At the B2GP-PLYP-D3(BJ)//ωB97X-D3(BJ) level, gaseous SeEtF (name: ethylfluoroselenium) (remark: not checked against measurements) shows a vertical ionization energy of 8.90 eV, an adiabatic IE of 8.79 eV, an AEA of 0.88 eV and a vertical detachment energy (VDE) of the anion of 2.40 eV.
According to transition-state theory on r2SCAN-D4//PBE0-D3(BJ), the gas-phase reaction LaCp3 + H2O → LaCp2(OH) + CpH (remark: not checked against measurements; the saddle lies below the separated products; the barrier from the reactants' complex may be much higher) has a log10 of the effective first-order rate constant in s⁻¹ for 100 Pa of coreactant at 200 °C of 1.6, a log10 of the effective first-order rate constant in s⁻¹ for 100 Pa of coreactant at 300 °C of 1.9 and a log10 of the effective first-order rate constant in s⁻¹ for 100 Pa of coreactant at 400 °C of 2.1.